DFT results

At the r²SCAN level, ScNbPS2 in R3m (-1% (0001) biaxial strain) shows an electronic DOS in a window of about ±0.2 eV centered on the Fermi energy of 0.412 states/eV per atom. At the RPBE level, AuAg2Bi2 in Cmce (-1.2% (100) biaxial strain) (remark: doubtful) shows an electronic DOS in a window of about ±0.2 eV centered on the Fermi energy of 0.447 states/eV per atom. At the GGA-PBEsol level, TiMoAl6 in P4/mmm (-1.2% biaxial strain in the (001) plane) shows an electronic DOS in a window of about ±0.2 eV centered on the Fermi energy of 0.336 states/eV per atom, an E_strain of 4.608 meV per atom and a mean biaxial stress (tension positive) of -3.961 GPa. At the GGA-PBEsol level, Ca2Y2CAs2 in P-6m2 (under +4.5% shear between [0001] and [1-100]) (remark: doubtful) shows an electronic DOS in a window of about ±0.2 eV centered on the Fermi energy of 0.107 states/eV per atom. According to r²SCAN, Ca3SiGe5 in R3 (-1.6% biaxial strain in the (0001) plane) has an electronic DOS in a window of about ±0.2 eV centered on the Fermi energy of 0.078 states/eV per atom. According to DFT-LDA, PtReSe4 in P3m1 (pressure: 0.5 GPa) has an electronic DOS in a window of about ±0.2 eV centered on the Fermi energy of 0.595 states/eV per atom, a degree of spin polarisation around E_F of 65.79 % and a highest spin magnetic moment among all atomic sites of 0.743 Bohr magnetons. According to GGA-PBEsol, rocksalt titanium(III) nitride (+2% (110) biaxial strain) has an electronic DOS in a window of about ±0.2 eV centered on the Fermi energy of 0.419 states/eV per atom, a Fermi-surface average of v_F of 7.028 10⁵ m/s, an E_strain of 13.52 meV per atom and a mean biaxial stress (tension positive) of 11.60 GPa. According to GGA-PBEsol, SrCu2Ga in R-3m has an electronic DOS in a window of about ±0.2 eV centered on the Fermi energy of 0.482 states/eV per atom and a Fermi-surface average of v_F of 6.190 10⁵ m/s. At the revPBE level, NiTaNbMo3 in Cmm2 (cell parameters taken from TiTaNbMo3) shows an electronic DOS in a window of about ±0.2 eV centered on the Fermi energy of 0.787 states/eV per atom. According to WC, CoPtPdNi in Cmmm (+0.5% uniaxial strain along [001]) has an electronic DOS in a window of about ±0.2 eV centered on the Fermi energy of 1.234 states/eV per atom, a degree of spin polarisation around E_F of -63.16 % and a highest spin magnetic moment among all atomic sites of 1.927 Bohr magnetons. According to r²SCAN, Al in Fm-3m has an electronic DOS in a window of about ±0.2 eV centered on the Fermi energy of 0.372 states/eV per atom and a Fermi-surface average of v_F of 15.50 10⁵ m/s. At the r²SCAN level, W2CSi in P-6m2 shows an electronic DOS in a window of about ±0.2 eV centered on the Fermi energy of 0.289 states/eV per atom, a Fermi-surface average of v_F of 5.151 10⁵ m/s, an isotropic shear modulus μ (Hill approximation) of 180.8 GPa, a polycrystalline Young's modulus (Hill) of 451.3 GPa, a second-order elastic constant C11 of 462.2 GPa and a second-order elastic constant C12 of 180.4 GPa.